First-principles data

harmonic transition-state theory on rev-vdW-DF2 run on the reaction Ti(N(CH3)2)2* → Ti(CH3NCH2)(N(CH3)2)* + H* on Si-terminated C54-TiSi2(111) (remark: this method missed its lab check on barriers; the barrier may be too low, as DFT didn't follow the whole path) finished: log10 k_f(200 °C) in s⁻¹ = 4.2, log10 k_f(300 °C) in s⁻¹ = 5.6, log10 k_f(400 °C) in s⁻¹ = 6.7, log10 of the reverse rate constant in s⁻¹ at 300 °C, per site at unit coverages = 7.1
harmonic transition-state theory on optB88-vdW//rev-vdW-DF2 run on reaction Al(Me-amd)(CH3)2* → Al(CH3)2* + Me-amd* on Al-terminated θ-CuAl2(001), Me-amd: N,N'-dimethylacetamidinate (remark: the same calculation in rev-vdW-DF2 missed its lab check on barriers) finished: log10 k_f(200 °C) in s⁻¹ = 7.8, log10 k_f(300 °C) in s⁻¹ = 9.0, log10 k_f(400 °C) in s⁻¹ = 9.8, log10 of the reverse rate constant in s⁻¹ at 300 °C, per site at unit coverages = 11.9, log10 γ at 300 °C, γ = reaction probability per gas-surface collision = 0.0
harmonic transition-state theory on rev-vdW-DF2 run on bond-breaking step that turns adsorbed CH3C(CH2)CH3 into adsorbed CH3C(CH2)CH2 plus hydrogen adatom on Al/Sc-terminated Al3Sc(111) (remark: this method missed its lab check on barriers) finished: log10 k_f(200 °C) in s⁻¹ = 7.9, log10 k_f(300 °C) in s⁻¹ = 8.6, log10 k_f(400 °C) in s⁻¹ = 9.0, log10 of the reverse rate constant in s⁻¹ at 300 °C, per site at unit coverages = 6.9, log10 γ at 300 °C, γ = reaction probability per gas-surface collision = -2.3
harmonic transition-state theory on RPBE//rev-vdW-DF2 run on reaction Ni(cyclo[C(CHCH3)CHCHCHCH])(EtCp)* → Ni(EtCp)* + cyclo[C(CHCH3)CHCHCHCH]* on Ni-terminated δ-Ni2Si(100) (axes b < a < c) (remark: the saddle has no imaginary mode on a rigid slab; the barrier may be too low, as DFT didn't follow the whole path) finished: log10 k_f(200 °C) in s⁻¹ = 5.6, log10 k_f(300 °C) in s⁻¹ = 6.8, log10 k_f(400 °C) in s⁻¹ = 7.7, log10 of the reverse rate constant in s⁻¹ at 300 °C, per site at unit coverages = 2.7
harmonic transition-state theory on RPBE//rev-vdW-DF2 run on loss of CH3* from Al(CH3)* to leave Al* on the Mo(111) facet finished: log10 k_f(200 °C) in s⁻¹ = 11.3, log10 k_f(300 °C) in s⁻¹ = 11.6, log10 k_f(400 °C) in s⁻¹ = 11.9, log10 of the reverse rate constant in s⁻¹ at 300 °C, per site at unit coverages = 11.0
harmonic transition-state theory on optB88-vdW//rev-vdW-DF2 run on decomposition of surface-bound CHNH2 to surface-bound CHNH and hydrogen adatom on Ru(0001) (remark: the same calculation in rev-vdW-DF2 missed its lab check on barriers) finished: log10 k_f(200 °C) in s⁻¹ = 3.4, log10 k_f(300 °C) in s⁻¹ = 5.2, log10 k_f(400 °C) in s⁻¹ = 6.4, log10 of the reverse rate constant in s⁻¹ at 300 °C, per site at unit coverages = 0.3
harmonic transition-state theory on RPBE//rev-vdW-DF2 run on decomposition of surface-bound CH3C to surface-bound CH2C and hydrogen adatom on Rh(211) finished: log10 k_f(200 °C) in s⁻¹ = 5.1, log10 k_f(300 °C) in s⁻¹ = 6.4, log10 k_f(400 °C) in s⁻¹ = 7.3, log10 of the reverse rate constant in s⁻¹ at 300 °C, per site at unit coverages = 7.8
harmonic transition-state theory on RPBE//rev-vdW-DF2 run on reaction CH3CH(CH3)NC(CH3)NC(CH2)CH3* + O* → CH3CH(CH3)NC(CH3)NC(CH2)CH2* + OH* on the Cu(111) surface finished: 200 °C forward rate constant per site at unit coverages, log10(k/s⁻¹) = 9.3, 300 °C forward rate constant per site at unit coverages, log10(k/s⁻¹) = 9.8, 400 °C forward rate constant per site at unit coverages, log10(k/s⁻¹) = 10.1, log10 of the reverse rate constant in s⁻¹ at 300 °C, per site at unit coverages = 9.4
harmonic transition-state theory on RPBE//rev-vdW-DF2 run on the reaction SiH4* + Cl* → SiH3* + HCl* on Ru/Si-terminated CsCl-type RuSi(110) (remark: no saddle was found on the path) finished: 200 °C forward rate constant per site at unit coverages, log10(k/s⁻¹) = 7.2, 300 °C forward rate constant per site at unit coverages, log10(k/s⁻¹) = 8.5, 400 °C forward rate constant per site at unit coverages, log10(k/s⁻¹) = 9.3, log10 of the reverse rate constant in s⁻¹ at 300 °C, per site at unit coverages = 13.1
harmonic transition-state theory on RPBE//rev-vdW-DF2 run on surface reaction CH2NH2* → CHNH2* + H* on the Si-terminated MnP-type RhSi(011) surface (axes b < a < c) finished: log10 k_f(200 °C) in s⁻¹ = 6.8, log10 k_f(300 °C) in s⁻¹ = 8.0, log10 k_f(400 °C) in s⁻¹ = 8.9, log10 of the reverse rate constant in s⁻¹ at 300 °C, per site at unit coverages = 9.2
harmonic transition-state theory on RPBE//rev-vdW-DF2 run on Ti(HBr)NBr2(a) → TiNBr2(a) + HBr(a), TiN(100), N/Ti termination (remark: a bond is so stretched that an adsorbate may be little more than its pieces; freeing the products takes more than this barrier; a reactant or product has no intact minimum) finished: log10 k_f(200 °C) in s⁻¹ = 12.8, log10 k_f(300 °C) in s⁻¹ = 12.8, log10 k_f(400 °C) in s⁻¹ = 12.7
harmonic transition-state theory on rev-vdW-DF2 run on TaI3(ads) → TaI2(ads) + I(ads) on ε-TaN(10-11) (N termination) (remark: this method missed its lab check on barriers) finished: log10 k_f(200 °C) in s⁻¹ = 12.0, log10 k_f(300 °C) in s⁻¹ = 12.0, log10 k_f(400 °C) in s⁻¹ = 12.1, log10 of the reverse rate constant in s⁻¹ at 300 °C, per site at unit coverages = 10.4
harmonic transition-state theory on RPBE//rev-vdW-DF2 run on reaction Mo(HN(CH3)2)(N(CH3)2)2N* → Mo(N(CH3)2)2N* + HN(CH3)2* on Mo/N-terminated β-Mo2N(001) (remark: only an estimate, as no saddle converged) finished: log10 k_f(200 °C) in s⁻¹ = 3.8, log10 k_f(300 °C) in s⁻¹ = 5.7, log10 k_f(400 °C) in s⁻¹ = 7.0, log10 of the reverse rate constant in s⁻¹ at 300 °C, per site at unit coverages = 2.3
harmonic transition-state theory on RPBE//rev-vdW-DF2 run on bond cleavage in adsorbed SiHCl2 yielding SiHCl* + Cl* on the Mo/Si termination of tetragonal MoSi2(110) finished: log10 k_f(200 °C) in s⁻¹ = 13.0, log10 k_f(300 °C) in s⁻¹ = 13.1, log10 k_f(400 °C) in s⁻¹ = 13.1, log10 of the reverse rate constant in s⁻¹ at 300 °C, per site at unit coverages = 7.7
harmonic transition-state theory on RPBE//rev-vdW-DF2 run on reaction Ni(Me-amd)* → Ni(CH3NC(CH3)NCH2)* + H* on Ni/Si-terminated NiSi(111), Me-amd: N,N'-dimethylacetamidinate (remark: the barrier may be too low, as DFT didn't follow the whole path) finished: log10 k_f(200 °C) in s⁻¹ = -1.4, log10 k_f(300 °C) in s⁻¹ = 1.1, log10 k_f(400 °C) in s⁻¹ = 2.9, log10 of the reverse rate constant in s⁻¹ at 300 °C, per site at unit coverages = -1.6
harmonic transition-state theory on RPBE//rev-vdW-DF2 run on Ir(CH2CHCH2)2* + H* → Ir(CH2CHCH2)* + CH3CHCH2* step on the (110) surface of IrAl with mixed Al/Ir termination (remark: a bond is so stretched that an adsorbate may be little more than its pieces; the path may not begin at the reactant's pose) finished: 200 °C forward rate constant per site at unit coverages, log10(k/s⁻¹) = 4.2, 300 °C forward rate constant per site at unit coverages, log10(k/s⁻¹) = 5.7, 400 °C forward rate constant per site at unit coverages, log10(k/s⁻¹) = 6.7
harmonic transition-state theory on r2SCAN+rVV10//rev-vdW-DF2 run on H scission step AlH2(N(CH3)3)* → AlH(N(CH3)3)* + H* on the (0001) facet of Co (remark: the same calculation in rev-vdW-DF2 missed its lab check on barriers) finished: log10 k_f(200 °C) in s⁻¹ = 13.0, log10 k_f(300 °C) in s⁻¹ = 13.1, log10 k_f(400 °C) in s⁻¹ = 13.1, log10 of the reverse rate constant in s⁻¹ at 300 °C, per site at unit coverages = 12.0
harmonic transition-state theory on optB88-vdW//rev-vdW-DF2 run on Br ligand detachment on Al-terminated Al3Ta(110) (Al(CH3CH(CH2)CH3)Br → Al(CH3CH(CH2)CH3) + Br, all species adsorbed) (remark: the same calculation in rev-vdW-DF2 missed its lab check on barriers) finished: log10 k_f(200 °C) in s⁻¹ = 8.6, log10 k_f(300 °C) in s⁻¹ = 9.3, log10 k_f(400 °C) in s⁻¹ = 9.8, log10 of the reverse rate constant in s⁻¹ at 300 °C, per site at unit coverages = 12.5
harmonic transition-state theory on rev-vdW-DF2 run on decomposition of surface-bound CCH2OH to surface-bound CCHOH and hydrogen adatom on Ir(111) (remark: this method missed its lab check on barriers) finished: log10 k_f(200 °C) in s⁻¹ = 8.1, log10 k_f(300 °C) in s⁻¹ = 8.8, log10 k_f(400 °C) in s⁻¹ = 9.3, log10 of the reverse rate constant in s⁻¹ at 300 °C, per site at unit coverages = 6.1
harmonic transition-state theory on optB88-vdW//rev-vdW-DF2 run on cyclo[CCHCHCHCHCH](a) → cyclo[CCCHCHCHCH](a) + H(a) step on a Mo3Si(110) slab with Si termination (remark: the same calculation in rev-vdW-DF2 missed its lab check on barriers) finished: log10 k_f(200 °C) in s⁻¹ = 6.1, log10 k_f(300 °C) in s⁻¹ = 7.4, log10 k_f(400 °C) in s⁻¹ = 8.3, log10 of the reverse rate constant in s⁻¹ at 300 °C, per site at unit coverages = 9.9
harmonic transition-state theory on RPBE//rev-vdW-DF2 run on Br loss from SiBrI3* to give SiI3* and Br* on the Si-terminated (210) facet of TiSi (axis convention b < c < a) (remark: an adsorbate has partly split; it probably has a faster way to split; no saddle was found on the path) finished: log10 k_f(200 °C) in s⁻¹ = 10.6, log10 k_f(300 °C) in s⁻¹ = 11.1, log10 k_f(400 °C) in s⁻¹ = 11.4, log10 of the reverse rate constant in s⁻¹ at 300 °C, per site at unit coverages = 6.2
harmonic transition-state theory on rev-vdW-DF2 run on the reaction TiI* + H* → Ti* + HI* on Al-terminated γ-TiAl(110) (remark: this method missed its lab check on barriers; no saddle was found on the path) finished: 200 °C forward rate constant per site at unit coverages, log10(k/s⁻¹) = -13.3, 300 °C forward rate constant per site at unit coverages, log10(k/s⁻¹) = -8.4, 400 °C forward rate constant per site at unit coverages, log10(k/s⁻¹) = -4.9
harmonic transition-state theory on rev-vdW-DF2 run on reaction Ir(cod)* → Ir* + cod* on Si-terminated IrSi(011) (axes b < a < c), cod: 1,5-cyclooctadiene (remark: this method missed its lab check on barriers; only an estimate, as no saddle converged) finished: log10 k_f(200 °C) in s⁻¹ = -13.3, log10 k_f(300 °C) in s⁻¹ = -8.4, log10 k_f(400 °C) in s⁻¹ = -5.0, log10 of the reverse rate constant in s⁻¹ at 300 °C, per site at unit coverages = 4.9
harmonic transition-state theory on RPBE//rev-vdW-DF2 run on reaction Al(C2H5)3* → Al(C2H5)2* + C2H5* on Al/Ni-terminated NiAl(110) precovered with 1.8 (Cp) per nm², 1.64 nm² surface supercell (remark: only an estimate, as no saddle converged; may be too fast, as any rise to the separated fragments isn't counted; the reactant is unbound in this method, so this means little) finished: log10 k_f(200 °C) in s⁻¹ = 12.1, log10 k_f(300 °C) in s⁻¹ = 12.2, log10 k_f(400 °C) in s⁻¹ = 12.3
harmonic transition-state theory on r2SCAN+rVV10//rev-vdW-DF2 run on bond-breaking step that turns adsorbed HfCl4 into adsorbed HfCl3 plus chlorine adatom on Hf/N-terminated HfN(100) (remark: the same calculation in rev-vdW-DF2 missed its lab check on barriers; the program warned about an electronic state) finished: log10 k_f(200 °C) in s⁻¹ = 0.7, log10 k_f(300 °C) in s⁻¹ = 2.9, log10 k_f(400 °C) in s⁻¹ = 4.4, log10 of the reverse rate constant in s⁻¹ at 300 °C, per site at unit coverages = 7.6, log10 γ at 300 °C, γ = reaction probability per gas-surface collision = 0.0
harmonic transition-state theory on optB88-vdW//rev-vdW-DF2 run on bond-breaking step that turns adsorbed CH3CH(CH3)CH3 into adsorbed CH3CH(CH2)CH3 plus hydrogen adatom on Al/Rh-terminated RhAl(110) (remark: the same calculation in rev-vdW-DF2 missed its lab check on barriers) finished: log10 k_f(200 °C) in s⁻¹ = 2.7, log10 k_f(300 °C) in s⁻¹ = 4.4, log10 k_f(400 °C) in s⁻¹ = 5.6, log10 of the reverse rate constant in s⁻¹ at 300 °C, per site at unit coverages = 8.3, log10 γ at 300 °C, γ = reaction probability per gas-surface collision = -6.4
harmonic transition-state theory on rev-vdW-DF2 run on reaction NH2* + O* → NH* + OH* on the W(110) surface (remark: this method missed its lab check on barriers) finished: 200 °C forward rate constant per site at unit coverages, log10(k/s⁻¹) = 2.6, 300 °C forward rate constant per site at unit coverages, log10(k/s⁻¹) = 4.4, 400 °C forward rate constant per site at unit coverages, log10(k/s⁻¹) = 5.7, log10 of the reverse rate constant in s⁻¹ at 300 °C, per site at unit coverages = 6.6
harmonic transition-state theory on rev-vdW-DF2 run on COOH(a) → CO(a) + OH(a) on the nickel (111) surface (remark: this method missed its lab check on barriers) finished: log10 k_f(200 °C) in s⁻¹ = 9.2, log10 k_f(300 °C) in s⁻¹ = 10.0, log10 k_f(400 °C) in s⁻¹ = 10.5, log10 of the reverse rate constant in s⁻¹ at 300 °C, per site at unit coverages = 0.1
harmonic transition-state theory on optB88-vdW//rev-vdW-DF2 run on elementary step SiCl2CH3* + * → CH3* + SiCl2* on tetragonal WSi2(112) with Si termination (remark: the same calculation in rev-vdW-DF2 missed its lab check on barriers; only an estimate, as no saddle converged) finished: log10 k_f(200 °C) in s⁻¹ = 0.3, log10 k_f(300 °C) in s⁻¹ = 2.3, log10 k_f(400 °C) in s⁻¹ = 3.8, log10 of the reverse rate constant in s⁻¹ at 300 °C, per site at unit coverages = 1.1